the aqueous-phase ligand exchange [Ba(H$_2$O)$_9$]²⁺ + C$_2$O$_4$²⁻ → [Ba(C$_2$O$_4$)(H$_2$O)$_8$] + H$_2$O (ligand, in any protonation state: oxalate) was studied in r2SCAN-D4/SMD//B3LYP-D4 with 12 explicit outer waters (remark: the same calculation in ωB97M-V/SMD missed its lab check; the method's mean absolute error on like measurements is 1.9 log units), where its log10 of the association constant at 25 °C equals 3.0.
A C atom (bonded to 2 H, C and Si) of intact adsorbed Si(nPr)Cl3 on Ru(0001), with a quarter layer of O in hcp hollows (2×2) (coverage 0.99 per nm²) was studied in PBEsol ΔSCF on r2SCAN+rVV10 geometries (remark: not checked against measurements; at best metastable, as a reacted form is lower), where its core-level C 1s binding-energy shift (relative to C bonded to 2 H, C and Si in gaseous Si(nPr)Cl3, after adding the adsorbate-free surface's work function) equals -0.95 eV.
the aqueous reaction of water with Si(NH$_2$)$_2$F-NHSiH$_3$ (a model cluster for silicon nitride) that breaks the Si–N bond with the help of H$_2$PO$_4$⁻ (3 further explicit waters, etchant at 1 mol/L, associative path) was studied in LC-ωPBE-D3(BJ)/SMD//B3LYP-D4 (remark: this method missed its lab check; ωB97M-V's Si-N barriers are far below those from measured etch rates), where its Δ‡G at 25 °C (greatest increase from the reactants or any preceding local minimum) equals 37.6 kJ/mol and its per-bond log10 TST rate (rate in s⁻¹) for 1 M etchant at T = 25 °C equals 6.2.
The reaction F* + H* → HF(g) (recombinative desorption) at the two atoms of one dimer (Si-F and Ge-H) on silicon (001)-2x1 passivated with hydrogen except at the sites involved (2.36 nm² cell) was studied in RPBE//r2SCAN+rVV10 (remark: not checked against measurements), where its energy of reaction including desorption of the gaseous product equals 2.27 eV, its reaction energy (to the adsorbed products, before desorption) equals 2.23 eV and its ΔE$_{des}$ (gaseous product) equals 0.05 eV.
A freestanding 1.83-nm-thick (111)-oriented thin film of titanium mononitride [Fm$\bar{3}$m, cubic] (15 atomic layers, both faces Ti-terminated, 300 K, current along [10-1]) was studied in DFT-r2SCAN (remark: not checked against measurements; magnetic here, unlike the bulk, perhaps spuriously), where its ballistic Landauer conductance per unit width at μ − E$_F$ = -0.2 eV equals 14.1 G₀/nm, its ballistic Landauer conductance per unit width at μ − E$_F$ = -0.1 eV equals 14.6 G₀/nm, its ballistic Landauer conductance per unit width at μ − E$_F$ = +0.1 eV equals 16.0 G₀/nm and its ballistic Landauer conductance per unit width at μ − E$_F$ = +0.2 eV equals 17.2 G₀/nm.
Within RPBE + a Boltzmann size-effect model, LiRuGa2 [Fm-3m] (averaged over orientations, single crystal with fully diffuse surfaces) (remark: not checked against measurements; its bulk resistivity comes from a calculation that missed its lab check) is found to have a resistivity of a 5 nm wide square wire at 295 K of 37.7 μΩ cm, a resistivity of a 10 nm wide square wire at 295 K of 28.8 μΩ cm, a resistivity of a 20 nm wide square wire at 295 K of 24.5 μΩ cm and a resistivity of a 50 nm wide square wire at 295 K of 22.1 μΩ cm.
Within r2SCAN on HSE06 geometries, Zn on Si's site in Si2N2O [Cmc21] (charge 0, spin 1, about C1 symmetry, nucleus: N with 2 Si at 1.66 to 1.67 Å and 1 Zn at 1.92 Å, 3.03 Å from the atom with the most spin) is found to have a ¹⁴N quadrupole coupling constant e²qQ/h of -1.86 MHz and an atomic spin population (Voronoi partitioning) of 0.084 electrons.
the gas-phase reaction [NbH5]2 → 2 NbH5 was studied in PBE0-D3(BJ) (remark: not checked against measurements), where its dissociation enthalpy ΔH at 298 K equals 295.5 kJ/mol and its ΔrS(298 K, 1 bar) equals 182 J/(mol K).
gaseous Ti(OMe)3 (name: trimethoxotitanium) was studied in ωB97M-V//ωB97X-D3(BJ), where its E(cation//cation) − E(cation//neutral) equals -0.34 eV.
The Sn$_\text{Zn}$-Mg$_\text{Zn}$ complex in wurtzite zinc(II) oxide [P6$_3$mc, hexagonal] (charge +2, atom: Mg with 4 O at 1.93 to 2.03 Å, part of the defect) was studied in PBEsol ΔSCF on r2SCAN geometries (remark: such values missed their lab check, which had only other elements; the frozen core may make Mg's shifts 10 to 20% too large), where its Mg 2p core-level binding energy shift relative to substitutional Mg on the Zn site in charge state 0 equals 0.98 eV.
Within binary-encounter-Bethe (BEB) theory on Hartree-Fock orbitals with an ωB97M-V threshold, gaseous SiCl(OMe) (name: chloro(methoxo)silicon) (remark: not checked against measurements) is found to have a total electron impact ionisation cross-section at 70 eV of 10.2 Å², a total electron impact ionisation cross-section at 100 eV of 9.91 Å², a total electron impact ionisation cross-section at 200 eV of 7.81 Å², a total electron impact ionisation cross-section at 500 eV of 4.56 Å² and a total electron impact ionisation cross-section at 1000 eV of 2.76 Å².
the isolated neutral Zn–Sr diatomic system (lowest electronic state found, spin-unrestricted) was studied in scalar-relativistic r2SCAN, where its ⟨S²⟩ at 3.25 Å equals 0.00 and its ⟨S²⟩ at 3.5 Å equals 0.00.
the gas-phase ion-pair formation e⁻ + SnMe(NH2) → SnMe⁺ + NH2⁻ + e⁻ was studied in PBE0-D3(BJ)//ωB97X-D3(BJ) (remark: not checked against measurements), where its E$_{th}$ (thermochemical, 0 K) equals 9.39 eV.
A Mo$_\text{Si}$ center in diamond cubic silicon (neutral, 2 unpaired electrons) was studied in DFT-r2SCAN, where its Mo off-site displacement Δr equals 0.00 angstrom.
Within r2SCAN+rVV10, atomic F adsorbed on clean Pt(111) (coverage 0.94 per nm²) (remark: the program warned about an electronic state) is found to have a q$_{ads}$ (Bader, net) of -0.57 e, a Φ(with adsorbate) − Φ(without adsorbate) of 0.40 eV and an absolute value of the Hirshfeld magnetic moment on the adsorbate of 0.00 Bohr magnetons.
An O atom (bonded to 3 In at 1.99 to 2.11 Å) in a-In$_2$O$_3$ (defect-free, quenched sample 3) was studied in DFT-r2SCAN (remark: such values missed their lab check; a learned potential made the glass), where its ¹⁷O NMR quadrupolar coupling parameter C_Q equals 5.04 MHz and its EFG tensor asymmetry equals 0.45.
The V$_\text{In}$-Sn$_\text{In}$ complex in IGZO [P2/m, monoclinic] (Ga and Zn ordered in rows, charge -1, spin 1/2, on the In site with 6 O at a mean 2.19 Å and the In site with 6 O at a mean 2.19 Å, about C1 symmetry, nucleus: In with 6 O at 2.14 to 2.22 Å, 5.07 Å from the atom with the most spin) was studied in DD-PBE0 on HSE06 geometries, where its atomic spin population (Voronoi partitioning) equals 0.000 electrons.
2,2,6,6-tetramethyl-3,5-heptanedione (enol) adsorbed on amorphous SiO2 with 4.1 F per nm² (coverage 0.69 per nm², intact) was studied in RPBE-D3//r2SCAN+rVV10 (remark: not checked against measurements; one small patch, and a learned potential made the glass; the surface is metastable, as it has a lower form), where its adsorbate binding energy E$_b$ (more negative = stronger binding) equals -0.76 eV.
The initial uptake of bis(cyclopentadienyl)ruthenium after the inhibitor acetylacetone (enol) (100 Pa; a full layer wherever it stays) on bare Ru(0001) versus methylated amorphous SiO2 (a model of SiOCH), with 2.8 Si-CH3 and 1.4 OH per nm² (precursor at 10 Pa) was studied in transition-state theory on optB88-vdW//r2SCAN+rVV10 (no better than guessing on published processes) (remark: r2SCAN+rVV10 missed its lab check on sticking probabilities; first steps on ideal surfaces, not a film's selectivity; one patch of a glass that a learned potential made; the slab may have a lower form; this approach missed its lab check on selectivity; uptake on Ru(0001) may be too high; uptake on SiOCH may be too low), where its log10 of the relative uptake rate on Ru(0001) versus SiOCH at 150 °C equals 9.7, its log10 of the relative uptake rate on Ru(0001) versus SiOCH at 250 °C equals 6.9 and its log10 of the relative uptake rate on Ru(0001) versus SiOCH at 350 °C equals 5.2.
Within transition-state theory on optB88-vdW//r2SCAN+rVV10, the reaction C6H6N* + NH3 → aniline + NH2* at a full inhibitor layer of aniline (bound by aniline → C6H6N* + ½ H2; 5.4 per nm²) on Cu (111), bare (1.48 nm² cell, gas at 10 Pa) (remark: r2SCAN+rVV10 missed its lab check on layers' densities and losses; the loss may only thin the layer; the reference surface relaxed to a lower form) is found to have a log10 of the net turnover frequency in s⁻¹ at 150 °C, neglecting competing reactions of -5.9, a log10 of the net turnover frequency in s⁻¹ at 250 °C, neglecting competing reactions of -4.4, a log10 of the net turnover frequency in s⁻¹ at 350 °C, neglecting competing reactions of -3.4 and a log10 of the net turnover frequency in s⁻¹ at 450 °C, neglecting competing reactions of -2.7.
Cleavage on the (111) plane of C [Fd-3m] (cut between atomic planes 1.54 Å apart) was studied in r2SCAN+rVV10 on r2SCAN geometries (remark: not checked against measurements), where its Griffith work of fracture after relaxation in a 1×1 in-plane cell (both fracture surfaces together) equals 10.59 J m-2, its rigid W$_{sep}$ (both faces together, unrelaxed) equals 12.14 J m-2 and its ideal cleavage strength (rigid separation, estimated at the opening where the r2SCAN stress peaks) equals 108.1 GPa.
Within DFT-PBEsol, hydrogen hopping between interstitial positions in aluminum [Fm$\bar{3}$m, cubic] (path: the lowest for long-range travel) is found to have an activation barrier for hopping of 0.17 eV.
Within LAK, hexagonal close-packed zinc (r2SCAN structure) is found to have a v$_F$ (Fermi-surface average) of 16.1 ×10⁵ m/s.
Within DFT-r2SCAN, the 12 non-hydroxyl O atoms (those within 4 Å of the defect) at interstitial H (charge +1; as a hydroxyl; nearest metals Zn at 2.4 Å, In at 2.5 Å, In at 2.8 Å, In at 3.0 Å and In at 3.1 Å) in a-InGaZnO (In:Ga:Zn = 5:1:3) (remark: not checked against measurements; a learned potential made the glass; without the cell's charged background, about 0.2 eV higher per unit of positive charge) is found to have a mean initial-state chemical shift in O 1s binding energy with respect to the same sites in the defect-free host of 0.10 eV.